Relaxed structures from a DFT study of CH3C(CH3)NH adsorbed on Al-terminated Ni2Al3(10-11)

They can include metastable forms and reference structures, such as a clean host or a free molecule. Learned potentials proposed many of the starting structures, and made any amorphous part.

A slab (Al60C3H7NNi30), relaxed in rev-vdW-DF2 with the first 50 atoms held:
101
Lattice="11.7163 0 0 -5.5533 10.3166 0 0 0 25" pbc="T T F"
Al 5.361 1.13 6
Al 1.908 3.193 6
Al -1.546 5.256 6
Al 6.716 7.32 6
Al 3.262 9.383 6
Al 2.685 0.572 6.107
Al 8.154 1.882 6.054
Al -0.769 2.635 6.107
Al 4.7 3.946 6.054
Al 7.493 4.698 6.107
Al 1.246 6.009 6.054
Al 4.039 6.762 6.107
Al -2.208 8.072 6.054
Al 0.585 8.825 6.107
Al 6.055 10.136 6.054
Ni 9.837 0.777 7.418
Ni 6.383 2.841 7.418
Ni 2.929 4.904 7.418
Ni -0.524 6.967 7.418
Ni -3.978 9.031 7.418
Ni 7.162 0.221 7.528
Ni 3.708 2.284 7.528
Ni 0.254 4.348 7.528
Ni -3.2 6.411 7.528
Ni 5.063 8.474 7.528
Al 2.598 0.427 8.839
Al -0.856 2.49 8.839
Al 7.407 4.553 8.839
Al 3.953 6.617 8.839
Al 0.499 8.68 8.839
Al 5.391 1.179 8.892
Al 8.184 1.932 8.946
Al 1.937 3.243 8.892
Al 4.73 3.995 8.946
Al -1.517 5.306 8.892
Al 1.276 6.059 8.946
Al 6.746 7.369 8.892
Al -2.178 8.122 8.946
Al 3.292 9.433 8.892
Al 6.085 10.185 8.946
Ni 7.074 0.074 10.257
Ni 3.62 2.138 10.257
Ni 0.166 4.201 10.257
Ni -3.287 6.264 10.257
Ni 4.975 8.328 10.257
Ni 0.945 1.582 10.366
Ni 9.207 3.645 10.366
Ni 5.753 5.708 10.366
Ni 2.299 7.771 10.366
Ni -1.155 9.835 10.366
Al 4.639 3.88 11.64
Al 1.199 5.923 11.631
Al -2.259 7.981 11.643
Al 2.608 0.459 11.709
Al 5.413 1.231 11.745
Al 8.097 1.8 11.653
Al -0.844 2.492 11.716
Al 7.421 4.597 11.728
Al 0.537 8.719 11.733
Al 3.344 9.509 11.675
Al 6.025 10.044 11.66
Al 1.95 3.275 11.783
Al -1.489 5.342 11.751
Al 3.975 6.668 11.766
Al 6.76 7.418 11.78
Ni -1.241 9.677 13.121
Ni 6.429 2.909 13.234
Ni 9.102 3.481 13.167
Ni 5.625 5.549 13.237
Ni -0.502 7.035 13.235
Ni 2.161 7.553 13.224
Ni -3.912 9.117 13.225
Ni 9.909 0.833 13.31
Ni 0.823 1.371 13.253
Ni 2.961 4.963 13.283
Al 3.052 9.46 14.288
Al 5.442 1.046 14.436
Al 4.542 3.634 14.406
Al -1.675 5.308 14.448
Al 1.011 5.668 14.399
Al 2.756 0.597 14.474
Al 8.049 1.724 14.466
Al -0.729 2.758 14.466
Al 1.91 3.134 14.494
Al 7.467 4.651 14.519
Al 6.893 7.219 14.482
Al -2.287 7.952 14.467
Al 0.526 8.78 14.535
Al 5.894 9.789 14.483
Al 3.968 6.738 14.592
N 5.925 8.291 15.833
C 4.727 7.536 16.364
H 6.563 8.546 16.61
H 3.503 9.358 16.637
H 5.899 5.717 16.774
C 3.828 8.454 17.187
C 5.219 6.418 17.287
H 2.916 7.935 17.521
H 4.372 5.837 17.686
H 4.363 8.818 18.087
H 5.771 6.84 18.152

A slab (Al60C3H7NNi30), relaxed in rev-vdW-DF2 with the first 50 atoms held:
101
Lattice="11.7163 0 0 -5.5533 10.3166 0 0 0 25" pbc="T T F"
Al 5.361 1.13 6
Al 1.908 3.193 6
Al -1.546 5.256 6
Al 6.716 7.32 6
Al 3.262 9.383 6
Al 2.685 0.572 6.107
Al 8.154 1.882 6.054
Al -0.769 2.635 6.107
Al 4.7 3.946 6.054
Al 7.493 4.698 6.107
Al 1.246 6.009 6.054
Al 4.039 6.762 6.107
Al -2.208 8.072 6.054
Al 0.585 8.825 6.107
Al 6.055 10.136 6.054
Ni 9.837 0.777 7.418
Ni 6.383 2.841 7.418
Ni 2.929 4.904 7.418
Ni -0.524 6.967 7.418
Ni -3.978 9.031 7.418
Ni 7.162 0.221 7.528
Ni 3.708 2.284 7.528
Ni 0.254 4.348 7.528
Ni -3.2 6.411 7.528
Ni 5.063 8.474 7.528
Al 2.598 0.427 8.839
Al -0.856 2.49 8.839
Al 7.407 4.553 8.839
Al 3.953 6.617 8.839
Al 0.499 8.68 8.839
Al 5.391 1.179 8.892
Al 8.184 1.932 8.946
Al 1.937 3.243 8.892
Al 4.73 3.995 8.946
Al -1.517 5.306 8.892
Al 1.276 6.059 8.946
Al 6.746 7.369 8.892
Al -2.178 8.122 8.946
Al 3.292 9.433 8.892
Al 6.085 10.185 8.946
Ni 7.074 0.074 10.257
Ni 3.62 2.138 10.257
Ni 0.166 4.201 10.257
Ni -3.287 6.264 10.257
Ni 4.975 8.328 10.257
Ni 0.945 1.582 10.366
Ni 9.207 3.645 10.366
Ni 5.753 5.708 10.366
Ni 2.299 7.771 10.366
Ni -1.155 9.835 10.366
Al 8.124 1.808 11.646
Al 4.678 3.858 11.648
Al 1.993 3.324 11.657
Al 7.428 4.548 11.713
Al 1.173 5.937 11.656
Al 3.982 6.66 11.715
Al -2.266 8.014 11.653
Al 0.481 8.703 11.718
Al 3.301 9.485 11.74
Al 5.996 10.034 11.664
Al 2.654 0.472 11.775
Al 5.441 1.21 11.781
Al -0.838 2.556 11.763
Al -1.519 5.355 11.795
Al 6.784 7.405 11.762
Ni 0.856 1.423 13.046
Ni 9.879 0.838 13.204
Ni 2.987 5.015 13.205
Ni 5.654 5.524 13.212
Ni 2.191 7.614 13.165
Ni 6.437 2.934 13.288
Ni 9.131 3.39 13.34
Ni -0.472 7.039 13.298
Ni -3.956 9.126 13.272
Ni -1.332 9.638 13.339
Al 1.837 3.243 14.254
Al 7.928 1.491 14.385
Al 4.508 3.701 14.428
Al 7.625 4.867 14.421
Al 6.61 7.375 14.446
Al -2.455 7.649 14.38
Al 0.66 8.967 14.439
Al 3.329 9.324 14.424
Al 5.213 1.169 14.48
Al -1.352 5.065 14.491
Al 1.183 5.844 14.477
Al 4.039 6.778 14.498
Al 5.931 10 14.558
Al 2.515 0.598 14.713
Al -0.661 2.358 14.718
N -0.013 0.929 16.07
C 1.431 0.833 16.529
H 1.667 3.007 16.786
H 11.077 0.784 16.88
H -4.268 8.986 16.904
C 1.805 2.065 17.349
C -3.976 9.915 17.421
H 2.857 2.027 17.674
H -2.933 9.796 17.758
H 1.167 2.142 18.252
H -4.609 10.003 18.328

A slab (Al60C3H7NNi30), relaxed in rev-vdW-DF2 with the first 50 atoms held:
101
Lattice="11.7163 0 0 -5.5533 10.3166 0 0 0 25" pbc="T T F"
Al 5.361 1.13 6
Al 1.908 3.193 6
Al -1.546 5.256 6
Al 6.716 7.32 6
Al 3.262 9.383 6
Al 2.685 0.572 6.107
Al 8.154 1.882 6.054
Al -0.769 2.635 6.107
Al 4.7 3.946 6.054
Al 7.493 4.698 6.107
Al 1.246 6.009 6.054
Al 4.039 6.762 6.107
Al -2.208 8.072 6.054
Al 0.585 8.825 6.107
Al 6.055 10.136 6.054
Ni 9.837 0.777 7.418
Ni 6.383 2.841 7.418
Ni 2.929 4.904 7.418
Ni -0.524 6.967 7.418
Ni -3.978 9.031 7.418
Ni 7.162 0.221 7.528
Ni 3.708 2.284 7.528
Ni 0.254 4.348 7.528
Ni -3.2 6.411 7.528
Ni 5.063 8.474 7.528
Al 2.598 0.427 8.839
Al -0.856 2.49 8.839
Al 7.407 4.553 8.839
Al 3.953 6.617 8.839
Al 0.499 8.68 8.839
Al 5.391 1.179 8.892
Al 8.184 1.932 8.946
Al 1.937 3.243 8.892
Al 4.73 3.995 8.946
Al -1.517 5.306 8.892
Al 1.276 6.059 8.946
Al 6.746 7.369 8.892
Al -2.178 8.122 8.946
Al 3.292 9.433 8.892
Al 6.085 10.185 8.946
Ni 7.074 0.074 10.257
Ni 3.62 2.138 10.257
Ni 0.166 4.201 10.257
Ni -3.287 6.264 10.257
Ni 4.975 8.328 10.257
Ni 0.945 1.582 10.366
Ni 9.207 3.645 10.366
Ni 5.753 5.708 10.366
Ni 2.299 7.771 10.366
Ni -1.155 9.835 10.366
Al 8.107 1.807 11.646
Al 1.194 5.929 11.632
Al 3.925 6.598 11.636
Al -2.265 7.991 11.65
Al -0.845 2.498 11.713
Al 4.629 3.819 11.701
Al 7.431 4.568 11.708
Al 0.502 8.707 11.694
Al 6.018 10.04 11.659
Al 2.618 0.468 11.759
Al 5.437 1.212 11.754
Al 1.943 3.294 11.763
Al -1.482 5.346 11.769
Al 6.768 7.393 11.809
Al 3.322 9.476 11.776
Ni 5.655 5.557 13.049
Ni 0.842 1.384 13.233
Ni 9.121 3.449 13.233
Ni -0.432 7.065 13.233
Ni 2.162 7.614 13.178
Ni -1.292 9.655 13.215
Ni 9.887 0.874 13.295
Ni 6.387 2.961 13.268
Ni 3.019 4.971 13.271
Ni -3.954 9.059 13.31
Al 4.089 6.902 14.29
Al 5.148 1.278 14.414
Al 7.905 1.599 14.385
Al 2.141 3.083 14.441
Al 1.093 5.659 14.369
Al -2.362 7.743 14.409
Al 0.61 8.984 14.431
Al 5.85 9.788 14.427
Al -0.637 2.765 14.456
Al 7.538 4.705 14.472
Al -1.539 5.265 14.469
Al 3.205 9.399 14.484
Al 2.632 0.481 14.577
Al 6.669 7.181 14.631
Al 4.751 4.062 14.765
N 6.808 5.657 16.016
C 5.608 4.866 16.519
H 4.256 6.6 16.72
H 7.462 5.842 16.794
H 6.838 3.092 16.924
C 4.669 5.764 17.32
C 6.132 3.764 17.44
H 3.816 5.193 17.718
H 5.308 3.142 17.825
H 5.198 6.235 18.174
H 6.662 4.196 18.314

A slab (Al60C3H7NNi30), relaxed in rev-vdW-DF2 with the first 50 atoms held:
101
Lattice="11.7163 0 0 -5.5533 10.3166 0 0 0 25" pbc="T T F"
Al 5.361 1.13 6
Al 1.908 3.193 6
Al -1.546 5.256 6
Al 6.716 7.32 6
Al 3.262 9.383 6
Al 2.685 0.572 6.107
Al 8.154 1.882 6.054
Al -0.769 2.635 6.107
Al 4.7 3.946 6.054
Al 7.493 4.698 6.107
Al 1.246 6.009 6.054
Al 4.039 6.762 6.107
Al -2.208 8.072 6.054
Al 0.585 8.825 6.107
Al 6.055 10.136 6.054
Ni 9.837 0.777 7.418
Ni 6.383 2.841 7.418
Ni 2.929 4.904 7.418
Ni -0.524 6.967 7.418
Ni -3.978 9.031 7.418
Ni 7.162 0.221 7.528
Ni 3.708 2.284 7.528
Ni 0.254 4.348 7.528
Ni -3.2 6.411 7.528
Ni 5.063 8.474 7.528
Al 2.598 0.427 8.839
Al -0.856 2.49 8.839
Al 7.407 4.553 8.839
Al 3.953 6.617 8.839
Al 0.499 8.68 8.839
Al 5.391 1.179 8.892
Al 8.184 1.932 8.946
Al 1.937 3.243 8.892
Al 4.73 3.995 8.946
Al -1.517 5.306 8.892
Al 1.276 6.059 8.946
Al 6.746 7.369 8.892
Al -2.178 8.122 8.946
Al 3.292 9.433 8.892
Al 6.085 10.185 8.946
Ni 7.074 0.074 10.257
Ni 3.62 2.138 10.257
Ni 0.166 4.201 10.257
Ni -3.287 6.264 10.257
Ni 4.975 8.328 10.257
Ni 0.945 1.582 10.366
Ni 9.207 3.645 10.366
Ni 5.753 5.708 10.366
Ni 2.299 7.771 10.366
Ni -1.155 9.835 10.366
Al 1.18 5.948 11.648
Al -2.258 8.01 11.646
Al 8.131 1.803 11.653
Al 1.982 3.33 11.657
Al 4.673 3.847 11.656
Al 7.435 4.549 11.718
Al 3.976 6.663 11.715
Al 6.787 7.402 11.74
Al 0.484 8.696 11.713
Al 5.993 10.036 11.664
Al 2.648 0.473 11.763
Al 5.435 1.201 11.795
Al -0.843 2.561 11.775
Al -1.513 5.365 11.781
Al 3.304 9.483 11.762
Ni 0.847 1.429 13.046
Ni 3 5.006 13.205
Ni 5.666 5.539 13.165
Ni 2.184 7.597 13.212
Ni -3.945 9.096 13.205
Ni 9.91 0.843 13.272
Ni 6.422 2.921 13.299
Ni 9.118 3.395 13.338
Ni -0.467 7.059 13.287
Ni -1.342 9.647 13.339
Al 1.986 3.154 14.253
Al 7.9 1.465 14.381
Al 7.583 4.832 14.439
Al 1.121 5.723 14.428
Al 6.631 7.351 14.423
Al -2.444 7.688 14.385
Al 0.671 9.021 14.422
Al 3.36 9.316 14.446
Al 5.101 1.21 14.491
Al 4.586 3.812 14.477
Al -1.442 5.145 14.48
Al 4.053 6.769 14.499
Al 5.995 9.964 14.559
Al 2.39 0.535 14.718
Al -0.665 2.5 14.711
N 0.824 0.431 16.07
C 0.056 1.66 16.527
H 1.864 2.894 16.781
H 9.937 0.507 16.907
H -4.562 10.129 16.883
C 0.966 2.574 17.343
C 10.616 1.208 17.42
H 0.437 3.486 17.661
H 10.017 2.072 17.751
H 10.993 0.7 18.331
H 1.332 2.053 18.25
